Simulation summary

MgGaAlTe2Se2 (C2) by r²SCAN => RI for light linearly polarised in the direction θ = 68° (from z), φ = 0° (from x) 2.485, RI for light linearly polarised in the direction θ = 22° (from z), φ = 180° (from x) 2.520, refractive index for polarisation parallel to the b-axis 2.525
Zn2Mo3O8 (P6_3mc) by r2SCAN and r2SCAN+U => no 2.659, index of refraction for c-polarized light 2.124
ordered CaTiGe0.25Si0.75O5 (P1) by r²SCAN => RI for light linearly polarised in the direction θ = 90° (from z), φ = −161° (from x) 1.964, index of refraction for c-polarized light 1.972, RI for light linearly polarised in the direction θ = 90° (from z), φ = −71° (from x) 2.168
BaZnSnF6 (P3) by r²SCAN => no 1.701, index of refraction for c-polarized light 1.624